DFT results

compound, case, method, remark, energy of segregation from the center of the slab (negative if exothermic) [eV per N]
"slab model of the orthorhombic Pca21 HfO2 (100) surface (free-standing, 6 cation layers)", "polar axis c, 1×2 cell, bare, doped with 1 N for O and 1 F for O per 51 Å² cell, dopants in the second cation layer", r2SCAN+rVV10, this method missed its lab check; the doped film is only metastable; the doped film is only metastable with the dopants in the middle, -0.131